Computed values

crystal  case  functional  remark  size of the largest atomic magnetic moment antiparallel to the main moment, integrated over its PAW sphere [μ_B]  maximum atomic magnetic moment, absolute value integrated over the PAW sphere [μ_B]
one N atom on free-standing graphene with a divacancy whose 4 rim atoms each carry one H  at its landing site  r2SCAN+rVV10  an electronic state is unsure  0.16  0.56